Calculated properties

Calculations on a knocked-on gallium atom in gallium monophosphide (GaP) (No. 216) (bonded to 4 P, 144-atom cell at 0 K, kicked along [-1 -0.72 0.65], 11° from pointing at a bonded neighbour, on a line that passes 0.5 Å from the P atom 2.3 Å ahead) with r2SCAN molecular dynamics (remark: not checked against measurements) yield an energy stored in the relaxed damage (after a recoil of 17.2 eV) of 3.04 eV, an energy stored in the relaxed damage (after a recoil of 18.8 eV) of 7.55 eV and an energy stored in the relaxed damage (after a recoil of 20.6 eV) of 7.55 eV.

With HSE06 on r2SCAN geometries, we obtain for a knocked-on silicon atom in disilicon dinitride oxide (Si$_2$N$_2$O) (sinoite structure, axes c < b < a, bonded to 3 N and 1 O, 200-atom cell at 0 K, kicked along [-0.32 1 -0.84], 36° from pointing at a bonded neighbour, on a line that passes 1.0 Å from the O atom 3.6 Å ahead, one trajectory after a recoil of 61.6 eV) (remark: not checked against measurements) an energy stored in the relaxed damage of 6.48 eV.

With PBEsol on r2SCAN geometries, we obtain for a knocked-on boron atom in boron nitride (BN) (No. 216) (bonded to 4 N, 184-atom cell at 0 K, kicked about 3° off [111], 3° from pointing at a bonded neighbour, on a line that passes 0.1 Å from the N atom 1.6 Å ahead, one trajectory after a recoil of 39.1 eV) (remark: not checked against measurements) an energy stored in the relaxed damage of 13.96 eV.

Calculations on a knocked-on selenium atom in tungsten(IV) selenide (WSe$_2$) (2H polytype, bonded to 3 W, 150-atom cell at 0 K, at r2SCAN+rVV10's lattice, kicked along [0.8 -1 0.2 -0.14], 60° from pointing at a bonded neighbour, on a line that passes 1.5 Å from the Se atom 3.0 Å ahead, one trajectory after a recoil of 15.7 eV) with HSE06 on r2SCAN geometries (remark: not checked against measurements) yield an energy stored in the relaxed damage of 6.81 eV.

With HSE06 on r2SCAN geometries, we obtain for a knocked-on hafnium atom in hafnium dioxide (HfO$_2$) (monoclinic baddeleyite structure, axes a < b < c, β = 99°, bonded to 7 O, 192-atom cell at 0 K, kicked about 3° off [010], 38° from pointing at a bonded neighbour, on a line that passes 1.3 Å from the O atom 1.6 Å ahead, one trajectory after a recoil of 42.8 eV) (remark: not checked against measurements) an energy stored in the relaxed damage of 12.86 eV.

Calculations on a knocked-on sulfur atom in tungsten(IV) sulfide (WS$_2$) (2H polytype, bonded to 3 W, 150-atom cell at 0 K, at r2SCAN+rVV10's lattice, kicked along [-0.11 -0.89 1 -0.55], 104° from pointing at a bonded neighbour, on a line that passes 1.1 Å from the S atom 4.7 Å ahead, one trajectory after a recoil of 15.7 eV) with RPBE on r2SCAN geometries (remark: not checked against measurements) yield an energy stored in the relaxed damage of 6.94 eV.